Calculated properties

| Formula | Symmetry | Case | Functional | Remark | Isotropic hyperfine parameter a for ²⁷Al [MHz] | ²⁷Al anisotropic hyperfine constant b (A∥ = a + 2b) [MHz] |
|---|---|---|---|---|---|---|
| wurtzite AlN | - | germanium-vacancy pair (Ge_{Al}–V_{Al}), charge -1, spin 1/2, about Cs symmetry, nucleus: Al with 4 N at 1.87 to 1.93 Å, 1.87 Å from the atom with the most spin, mean of 2 alike | r2SCAN on HSE06 geometries | the isotropic part lacks core polarization | -27.7 | 0.68 |
| α-Al2O3 | R-3c | substitutional molybdenum on the aluminum site (Mo_{Al}), charge -1, spin 1, about C3 symmetry, nucleus: Al with 6 O at 1.85 to 2.00 Å, 3.57 Å from the atom with the most spin, mean of 3 alike | DFT-HSE06 | the isotropic part lacks core polarization | 6.12 | 0.67 |